Calculated properties

## R-3c LaAlO3(10-14) on Fd-3m Si(110)
r²SCAN+rVV10 with HSE06 band edges results
valence offset (film less substrate): -4.40 eV
conduction offset (film less substrate): -0.275 eV
observed: the interface of Si with LaAlO3 (amorphous): valence band offset 3.2 eV (Si's edge is the higher), conduction band offset 1.8 eV (LaAlO3's edge is the higher, film)

## film of hexagonal K₃As (10-10) on cubic Tl₂PtCl₆ (111)
r²SCAN+rVV10 with HSE06 band edges results
valence offset (film less substrate): 1.73 eV
conduction offset (film less substrate): -0.0981 eV

## Pnma NdRhO3(001) on R-3m Ba2NF(10-14)
r²SCAN+rVV10 with HSE06 band edges results
remark: 4f levels left out
valence offset (film less substrate): -0.599 eV
conduction offset (film less substrate): -0.175 eV

## film of rhombohedral Al₂O₃ (01-12) on orthorhombic Ca₂Si (001)
r²SCAN+rVV10 with HSE06 band edges results
valence offset (film less substrate): -5.11 eV
conduction offset (film less substrate): 2.41 eV